First-principles data

crystal	space group	theory	remark	highest zone-center phonon [cm-1]
NaLaSi2O6	P4/mmm	SevenNet-l3i5 (machine-learned potential)	without LO-TO splitting	893
Bi2Ge2Se7	C2/m	MACE-MPA-0 (machine-learned potential)	without LO-TO splitting	226
Ba2BiNbO6	P-1	SevenNet-0 (machine-learned potential)	without LO-TO splitting	721
Mg3AuAg2	P4/mmm	EAM (force field)	without LO-TO splitting	280
HfMo5	Cmmm	PET-OMat-S (machine-learned potential)	without LO-TO splitting	246
CoCu	R-3m	PET-OMat-S (machine-learned potential)	without LO-TO splitting	270
Co4InSn2Sb	I4/mmm	DFT (r2SCAN)	without LO-TO splitting	234
Cr2Os	Fd-3m	DFT (PBEsol)	without LO-TO splitting	453